Simulation summary

Crystal  System  Functional  Mixing energy relative to isostructural SnGeSe2 and SnGeTe2 sheets [meV atom⁻¹]
ordered Sn0.5Ge0.5Te0.75Se0.25  free-standing 2D crystal  GGA-PBEsol  18.32